First-principles data

| Crystal | Case | Functional | Remark | Result |
|---|---|---|---|---|
| glassy Ga₂O₃ | O atom (bonded to 3 Ga; 3.32 Å from the defect) at an O vacancy (charge +2; the missing O was bonded to 3 Ga; nearest metals Ga at 1.7 Å, Ga at 2.0 Å, Ga at 2.8 Å, Ga at 3.3 Å and Ga at 3.3 Å) | r2SCAN | not checked against measurements; a learned potential made the glass; includes a lasting rearrangement of the glass; without the cell's charged background, about 0.2 eV higher per unit of positive charge; with the core hole its sign may differ | O 1s binding energy shift in the initial-state approximation, relative to the O mean in the pristine film 0.42 eV; initial-state O 1s core-level shift (CLS) from the same atom's binding energy in the pristine structure -0.08 eV |
| amorphous InZnO_x (In/Zn = 5/1) | O atom (bonded to 4 In; 2.81 Å from the defect) at interstitial H (charge -1; as H on metal; nearest metals In at 1.8 Å, In at 2.3 Å, In at 2.5 Å, In at 3.1 Å and In at 3.1 Å) | r2SCAN | not checked against measurements; a learned potential made the glass; usually not the lowest form at this charge; includes a lasting rearrangement of the glass; without the cell's charged background, about 0.2 eV higher per unit of positive charge; with the core hole its sign may differ | O 1s binding energy shift in the initial-state approximation, relative to the O mean in the pristine film 0.35 eV; initial-state O 1s core-level shift (CLS) from the same atom's binding energy in the pristine structure -0.08 eV |
| amorphous GaZnO_x (Ga/Zn = 2/1) | O atom (bonded to 3 Ga; 2.47 Å from the defect) at an O vacancy (charge 0; the missing O was bonded to 2 Ga and 2 Zn; nearest metals Zn at 1.6 Å, Zn at 1.6 Å, Ga at 1.9 Å, Ga at 2.5 Å and Ga at 3.5 Å) | r2SCAN | not checked against measurements; a learned potential made the glass; with the core hole its sign may differ | O 1s binding energy shift in the initial-state approximation, relative to the O mean in the pristine film -0.38 eV; initial-state O 1s core-level shift (CLS) from the same atom's binding energy in the pristine structure 0.24 eV |
| a-InGaZnO (In:Ga:Zn = 5:1:6) | O atom (bonded to 3 In and 1 Zn; 3.25 Å from the defect) at an O vacancy (charge 0; the missing O was bonded to 4 Zn; nearest metals Zn at 1.6 Å, Zn at 1.6 Å, Zn at 1.7 Å, Zn at 2.1 Å and Ga at 3.5 Å) | r2SCAN | not checked against measurements; a learned potential made the glass; with the core hole its sign may differ | O 1s binding energy shift in the initial-state approximation, relative to the O mean in the pristine film -0.13 eV; initial-state O 1s core-level shift (CLS) from the same atom's binding energy in the pristine structure -0.28 eV |
| amorphous InZnO_x (In/Zn = 1/5) | O atom (neighbours Zn at 1.97 Å (which has 4 O), Zn at 2.01 Å (4 O), Zn at 2.02 Å (3 O), Zn at 2.06 Å (5 O); 2.65 Å from the defect) at an O vacancy holding one H (charge -1; as H on metal; the missing O was bonded to 1 In and 3 Zn; nearest metals Zn at 1.8 Å, Zn at 2.0 Å, Zn at 2.2 Å, In at 2.7 Å and Zn at 3.0 Å) | r2SCAN | not checked against measurements; a learned potential made the glass; it may ionize in a larger cell; metals trap two of the electrons, and in HSE06 such forms are almost never as stable as charge +1; includes a lasting rearrangement of the glass; without the cell's charged background, about 0.2 eV higher per unit of positive charge; with the core hole its sign may differ | O 1s binding energy shift in the initial-state approximation, relative to the O mean in the pristine film 0.24 eV; initial-state O 1s core-level shift (CLS) from the same atom's binding energy in the pristine structure 0.44 eV |
| a-InGaZnO (In:Ga:Zn = 3:2:1) | O atom (bonded to 2 In and 2 Zn; 3.31 Å from the defect) at an O vacancy (charge 0; the missing O was bonded to 1 In and 2 Ga; nearest metals Ga at 1.5 Å, In at 1.9 Å, Ga at 2.2 Å, Ga at 3.4 Å and Ga at 3.5 Å) | r2SCAN | not checked against measurements; a learned potential made the glass; with the core hole its sign may differ | O 1s binding energy shift in the initial-state approximation, relative to the O mean in the pristine film -0.06 eV; initial-state O 1s core-level shift (CLS) from the same atom's binding energy in the pristine structure -0.06 eV |
| amorphous InGaO_x (In/Ga = 2/1) | O atom (bonded to 2 In and 2 Ga; 3.88 Å from the defect) at an O vacancy (charge 0; the missing O was bonded to 4 In; nearest metals In at 1.8 Å, In at 1.9 Å, In at 2.4 Å, In at 2.5 Å and Ga at 3.5 Å) | r2SCAN | not checked against measurements; a learned potential made the glass; with the core hole its sign may differ | O 1s binding energy shift in the initial-state approximation, relative to the O mean in the pristine film 0.01 eV; initial-state O 1s core-level shift (CLS) from the same atom's binding energy in the pristine structure 0.08 eV |
| a-InGaZnO (In:Ga:Zn = 3:1:1) | O atom (bonded to 1 In and 2 Zn; 2.95 Å from the defect) at an O vacancy with one H 2.7 Å away (charge -1; as H on metal; the missing O was bonded to 2 In and 1 Ga; the metals nearest to the vacant site are In at 1.5 Å, Ga at 1.7 Å, In at 2.9 Å, Zn at 3.2 Å and In at 3.3 Å) | r2SCAN | not checked against measurements; a learned potential made the glass; metals trap two of the electrons, and in HSE06 such forms are almost never as stable as charge +1; includes a lasting rearrangement of the glass; without the cell's charged background, about 0.2 eV higher per unit of positive charge; with the core hole its sign may differ | O 1s binding energy shift in the initial-state approximation, relative to the O mean in the pristine film -0.56 eV; initial-state O 1s core-level shift (CLS) from the same atom's binding energy in the pristine structure 0.04 eV |
| a-InGaZnO (In:Ga:Zn = 2:1:1) | O atom (bonded to 3 In and 1 Zn; 3.90 Å from the defect) at an O vacancy (charge 0; the missing O was bonded to 2 In, 1 Ga and 1 Zn; nearest metals Ga at 2.2 Å, Zn at 2.2 Å, In at 2.3 Å, In at 2.6 Å and In at 3.0 Å) | r2SCAN | not checked against measurements; a learned potential made the glass; includes a lasting rearrangement of the glass; with the core hole its sign may differ | O 1s binding energy shift in the initial-state approximation, relative to the O mean in the pristine film -0.17 eV; initial-state O 1s core-level shift (CLS) from the same atom's binding energy in the pristine structure -0.68 eV |
| a-InGaZnO (In:Ga:Zn = 2:3:1) | O atom (neighbours Ga at 1.82 Å (which has 4 O), Ga at 1.85 Å (5 O), In at 2.22 Å (6 O)), non-defective cell, melt-quench realization 3 | r2SCAN | not checked against measurements; a learned potential made the glass | O 1s binding energy shift in the initial-state approximation, relative to the O mean in the pristine film -0.40 eV |
| amorphous In-Zn oxide (In:Zn = 2:1) | O atom (bonded to 4 In; 2.85 Å from the defect) at an O vacancy (charge 0; the missing O was bonded to 3 In and 1 Zn; nearest metals Zn at 1.8 Å, In at 1.8 Å, In at 2.5 Å, In at 2.7 Å and Zn at 3.8 Å) | r2SCAN | not checked against measurements; a learned potential made the glass; with the core hole its sign may differ | O 1s binding energy shift in the initial-state approximation, relative to the O mean in the pristine film 0.28 eV; initial-state O 1s core-level shift (CLS) from the same atom's binding energy in the pristine structure 0.12 eV |
| glassy InGaZnO₄ | O atom (bonded to 1 In, 1 Ga and 1 Zn; 3.82 Å from the defect) at an O vacancy holding one H (charge -1; as H on metal; the missing O was bonded to 3 In and 1 Zn; nearest metals In at 2.1 Å, In at 2.1 Å, In at 2.4 Å, Zn at 2.4 Å and Zn at 3.0 Å) | r2SCAN | not checked against measurements; a learned potential made the glass; it may ionize in a larger cell; metals trap two of the electrons, and in HSE06 such forms are almost never as stable as charge +1; without the cell's charged background, about 0.2 eV higher per unit of positive charge; with the core hole its sign may differ | O 1s binding energy shift in the initial-state approximation, relative to the O mean in the pristine film -0.63 eV; initial-state O 1s core-level shift (CLS) from the same atom's binding energy in the pristine structure -0.24 eV |
| amorphous InZnO_x (In/Zn = 1/2) | O atom (bonded to 2 In and 2 Zn; 2.99 Å from the defect) at interstitial H (charge -1; as a hydroxyl; nearest metals Zn at 2.5 Å, In at 2.8 Å, Zn at 2.9 Å, Zn at 3.1 Å and In at 3.1 Å) | r2SCAN | not checked against measurements; a learned potential made the glass; it may ionize in a larger cell; metals trap two of the electrons, and in HSE06 such forms are almost never as stable as charge +1; without the cell's charged background, about 0.2 eV higher per unit of positive charge; with the core hole its sign may differ | O 1s binding energy shift in the initial-state approximation, relative to the O mean in the pristine film 0.22 eV; initial-state O 1s core-level shift (CLS) from the same atom's binding energy in the pristine structure 0.10 eV |
| amorphous InZnO_x (In/Zn = 1/3) | O atom (bonded to 1 In and 3 Zn; to 3 Zn without the defect; 2.47 Å from the defect) at interstitial H (charge -1; as a hydroxyl; nearest metals In at 2.6 Å, Zn at 2.7 Å, In at 2.7 Å, Zn at 2.9 Å and Zn at 2.9 Å) | r2SCAN | not checked against measurements; a learned potential made the glass; it may ionize in a larger cell; metals trap two of the electrons, and in HSE06 such forms are almost never as stable as charge +1; includes a lasting rearrangement of the glass; without the cell's charged background, about 0.2 eV higher per unit of positive charge; with the core hole its sign may differ | O 1s binding energy shift in the initial-state approximation, relative to the O mean in the pristine film -0.04 eV; initial-state O 1s core-level shift (CLS) from the same atom's binding energy in the pristine structure 0.61 eV |
| a-InGaZnO (In:Ga:Zn = 4:1:1) | O atom (bonded to 4 In; 2.92 Å from the defect) at an O vacancy with one H 4.2 Å away (charge -1; as H on metal; the missing O was bonded to 1 In and 2 Ga; the metals nearest to the vacant site are Zn at 1.7 Å, In at 1.8 Å, In at 2.3 Å, In at 2.4 Å and Ga at 3.5 Å) | r2SCAN | not checked against measurements; a learned potential made the glass; metals trap two of the electrons, and in HSE06 such forms are almost never as stable as charge +1; without the cell's charged background, about 0.2 eV higher per unit of positive charge; with the core hole its sign may differ | O 1s binding energy shift in the initial-state approximation, relative to the O mean in the pristine film 0.10 eV; initial-state O 1s core-level shift (CLS) from the same atom's binding energy in the pristine structure -0.08 eV |
| a-InGaZnO (In:Ga:Zn = 1:2:1) | O atom (bonded to 1 In, 2 Ga and 1 Zn; to 1 In, 1 Ga and 1 Zn without the defect; 3.33 Å from the defect) at interstitial H (charge -1; as a hydroxyl; nearest metals Ga at 2.3 Å, Ga at 2.3 Å, Zn at 2.8 Å, Zn at 3.0 Å and In at 3.0 Å) | r2SCAN | not checked against measurements; a learned potential made the glass; metals trap two of the electrons, and in HSE06 such forms are almost never as stable as charge +1; includes a lasting rearrangement of the glass; without the cell's charged background, about 0.2 eV higher per unit of positive charge; with the core hole its sign may differ | O 1s binding energy shift in the initial-state approximation, relative to the O mean in the pristine film -0.29 eV; initial-state O 1s core-level shift (CLS) from the same atom's binding energy in the pristine structure -0.27 eV |
| amorphous In-Ga-Zn oxide (In:Ga:Zn = 10:1:1) | O atom (bonded to 3 In and 1 Zn; 3.49 Å from the defect) at interstitial H (charge +1; as a hydroxyl; nearest metals Zn at 2.5 Å, In at 2.8 Å, In at 2.9 Å, In at 2.9 Å and In at 3.0 Å) | r2SCAN | not checked against measurements; a learned potential made the glass; without the cell's charged background, about 0.2 eV higher per unit of positive charge; with the core hole its sign may differ | O 1s binding energy shift in the initial-state approximation, relative to the O mean in the pristine film 0.25 eV; initial-state O 1s core-level shift (CLS) from the same atom's binding energy in the pristine structure -0.03 eV |
| amorphous In-Ga-Zn oxide (In:Ga:Zn = 2:1:2) | O atom (bonded to 2 In and 1 Ga; 2.90 Å from the defect) at interstitial H (charge -1; as a hydroxyl; nearest metals Zn at 2.4 Å, Zn at 2.5 Å, In at 2.7 Å, In at 2.9 Å and In at 3.0 Å) | r2SCAN | not checked against measurements; a learned potential made the glass; it may ionize in a larger cell; metals trap two of the electrons, and in HSE06 such forms are almost never as stable as charge +1; includes a lasting rearrangement of the glass; without the cell's charged background, about 0.2 eV higher per unit of positive charge; with the core hole its sign may differ | O 1s binding energy shift in the initial-state approximation, relative to the O mean in the pristine film -0.18 eV; initial-state O 1s core-level shift (CLS) from the same atom's binding energy in the pristine structure -0.26 eV |
| amorphous In-Ga oxide (In:Ga = 1:5) | O atom (bonded to 3 Ga; 3.30 Å from the defect) at an O vacancy (charge +2; the missing O was bonded to 1 In and 2 Ga; nearest metals Ga at 2.2 Å, Ga at 2.4 Å, Ga at 2.8 Å, Ga at 2.8 Å and In at 2.9 Å) | r2SCAN | not checked against measurements; a learned potential made the glass; without the cell's charged background, about 0.2 eV higher per unit of positive charge; with the core hole its sign may differ | O 1s binding energy shift in the initial-state approximation, relative to the O mean in the pristine film -0.69 eV; initial-state O 1s core-level shift (CLS) from the same atom's binding energy in the pristine structure 0.06 eV |
| amorphous In-Ga oxide (In:Ga = 3:1) | O atom (bonded to 2 In and 1 Ga; 2.97 Å from the defect) at interstitial H (charge -1; as H on metal; nearest metals In at 1.7 Å, In at 2.1 Å, In at 2.9 Å, Ga at 3.0 Å and In at 3.6 Å) | r2SCAN | not checked against measurements; a learned potential made the glass; usually not the lowest form at this charge; includes a lasting rearrangement of the glass; without the cell's charged background, about 0.2 eV higher per unit of positive charge; with the core hole its sign may differ | O 1s binding energy shift in the initial-state approximation, relative to the O mean in the pristine film -0.17 eV; initial-state O 1s core-level shift (CLS) from the same atom's binding energy in the pristine structure 0.03 eV |
| amorphous In-Ga-Zn oxide (In:Ga:Zn = 1:3:2) | O atom (bonded to 1 In and 2 Ga; 2.89 Å from the defect) at an O vacancy with one H 3.8 Å away (charge -1; as H on metal; the missing O was bonded to 3 Ga; the metals nearest to the vacant site are Ga at 1.4 Å, In at 2.1 Å, Zn at 2.4 Å, Ga at 3.3 Å and Ga at 3.4 Å) | r2SCAN | not checked against measurements; a learned potential made the glass; metals trap two of the electrons, and in HSE06 such forms are almost never as stable as charge +1; without the cell's charged background, about 0.2 eV higher per unit of positive charge; with the core hole its sign may differ | O 1s binding energy shift in the initial-state approximation, relative to the O mean in the pristine film -0.05 eV; initial-state O 1s core-level shift (CLS) from the same atom's binding energy in the pristine structure -0.29 eV |
| a-InGaZnO (In:Ga:Zn = 1:4:1) | O atom (bonded to 1 In and 2 Ga; 2.87 Å from the defect) at an O vacancy holding one H (charge +1; as H on metal; the missing O was bonded to 1 In, 2 Ga and 1 Zn; nearest metals Ga at 1.8 Å, Zn at 2.1 Å, Ga at 2.3 Å, In at 2.4 Å and Ga at 3.5 Å) | r2SCAN | not checked against measurements; a learned potential made the glass; without the cell's charged background, about 0.2 eV higher per unit of positive charge; with the core hole its sign may differ | O 1s binding energy shift in the initial-state approximation, relative to the O mean in the pristine film 0.23 eV; initial-state O 1s core-level shift (CLS) from the same atom's binding energy in the pristine structure 0.19 eV |
| amorphous GaZnO_x (Ga/Zn = 1/2) | O atom (bonded to 1 Ga and 2 Zn; 3.40 Å from the defect) at interstitial H (charge +1; as a hydroxyl; nearest metals Ga at 2.5 Å, Zn at 2.5 Å, Zn at 2.8 Å, Ga at 3.0 Å and Zn at 3.3 Å) | r2SCAN | not checked against measurements; a learned potential made the glass; includes a lasting rearrangement of the glass; without the cell's charged background, about 0.2 eV higher per unit of positive charge; with the core hole its sign may differ | O 1s binding energy shift in the initial-state approximation, relative to the O mean in the pristine film -0.40 eV; initial-state O 1s core-level shift (CLS) from the same atom's binding energy in the pristine structure 0.17 eV |
| amorphous In-Ga-Zn oxide (In:Ga:Zn = 2:1:3) | O atom (neighbours Zn at 1.95 Å (which has 4 O), Zn at 1.98 Å (4 O), Zn at 1.98 Å (4 O), Zn at 2.04 Å (4 O)), defect-free, quenched sample 4 | r2SCAN | not checked against measurements; a learned potential made the glass | O 1s binding energy shift in the initial-state approximation, relative to the O mean in the pristine film 0.06 eV |